hexagonal MgAu$_5$ (No. 189)
functional: vdW-DF3-opt1
density of states within about 0.2 eV of the Fermi level: 0.276 states/eV per atom

monoclinic CdPb$_2$HgSTe$_3$ (No. 6)
functional: rSCAN
formation energy: -0.36 eV per atom

tetragonal Cs$_2$SrF$_4$ (No. 139)
functional: HISS+SOC
volume: 24.1 Å³ per atom

BaZnBO3F (P-6)
functional: RPA@r2SCAN
formation energy: -2.84 eV per atom

monoclinic RbTlCuAuI$_4$ (No. 5), uniaxial [100] strain of -1%
functional: r2SCAN+D3(BJ)
theoretical smallest direct gap: 2.610 eV

orthorhombic Ag$_3$NbO$_4$ (No. 44)
functional: DFT-PBEsol
lowest optical phonon at the zone centre (negative if imaginary): -115.4 cm⁻¹

hexagonal niobium diboride
functional: DFT-r2SCAN
volume: 9.2 Å³ per atom

tetragonal TaTiHf$_4$Si$_4$ (No. 83)
functional: DFT-PBEsol
elastic constant C33: 237.3 GPa
elastic constant C44: 138.0 GPa
highest zone-centre vibration of the computed cell: 447.9 cm⁻¹
Poisson's ratio (Hill average): 0.221
longitudinal speed of sound in a polycrystal: 5.488 km/s
transverse speed of sound in a polycrystal: 3.285 km/s